Computed values

With r2SCAN+rVV10, we obtain for La4SiSe2S (P2/m) a mean energy of the filled selenium 4p states measured from the Fermi level of -4.08 eV, a S 3p orbital occupancy per atom of 4.6 and a mean energy of the filled sulfur 3p states measured from the Fermi level of -4.42 eV.
With DFT-r2SCAN, we obtain for MnAgLa2Se5 (Cmcm) a mean energy of the filled manganese 3d states measured from the Fermi level of -3.43 eV, a Se 4p orbital occupancy per atom of 4.7 and a mean energy of the filled selenium 4p states measured from the Fermi level of -3.01 eV.
With DFT-r2SCAN, we obtain for Cu2AlSe2S (Cc) a mean energy of the filled sulfur 3p states measured from the Fermi level of -4.25 eV.
Calculations on Au2EuCl8 (I422) with r2SCAN+rVV10 yield a mean energy of the filled chlorine 3p states measured from the Fermi level of -3.31 eV.
With r2SCAN+rVV10, we obtain for BiY6Sb2Te3 (C2/m) a mean energy of the filled antimony 5s states measured from the Fermi level of -10.06 eV, a Sb 5p orbital occupancy per atom of 3.9, a mean energy of the filled antimony 5p states measured from the Fermi level of -3.14 eV, a Te 5s orbital occupancy per atom of 1.6, a mean energy of the filled tellurium 5s states measured from the Fermi level of -12.79 eV and a Te 5p orbital occupancy per atom of 4.6.
With r2SCAN+rVV10, we obtain for Bi5Sn2In5 (C2/m) a mean energy of the filled tin 5p states measured from the Fermi level of -3.07 eV, a Bi 6s orbital occupancy per atom of 1.8, a mean energy of the filled bismuth 6s states measured from the Fermi level of -10.75 eV, a Bi 6p orbital occupancy per atom of 3.0 and a mean energy of the filled bismuth 6p states measured from the Fermi level of -2.82 eV.
With r2SCAN+rVV10, we obtain for Ta2AgSe2S4 (C2/m) a mean energy of the filled sulfur 3p states measured from the Fermi level of -3.53 eV.
Calculations on SbTe2 (Cmce) with r2SCAN+rVV10 yield a mean energy of the filled tellurium 5p states measured from the Fermi level of -2.62 eV.
Calculations on Tl2Cs3I2Br5 (I4/mmm) with r2SCAN+rVV10 yield a mean energy of the filled iodine 5p states measured from the Fermi level of -1.73 eV, a Br 4p orbital occupancy per atom of 5.4 and a mean energy of the filled bromine 4p states measured from the Fermi level of -2.64 eV.
Calculations on Ti4Ta2C3P3 (C2/c) with DFT-r2SCAN yield a mean energy of the filled phosphorus 3p states measured from the Fermi level of -3.62 eV.
Calculations on La5AsSe4 (I4/mmm) with r2SCAN+rVV10 yield a mean energy of the filled arsenic 4p states measured from the Fermi level of -2.65 eV, a Se 4p orbital occupancy per atom of 4.4 and a mean energy of the filled selenium 4p states measured from the Fermi level of -4.42 eV.
With r2SCAN+rVV10, we obtain for ZrCuCsTeS2 (Cmcm) a mean energy of the filled tellurium 5s states measured from the Fermi level of -11.98 eV, a Te 5p orbital occupancy per atom of 4.7, a mean energy of the filled tellurium 5p states measured from the Fermi level of -3.37 eV, a S 3p orbital occupancy per atom of 4.8 and a mean energy of the filled sulfur 3p states measured from the Fermi level of -4.07 eV.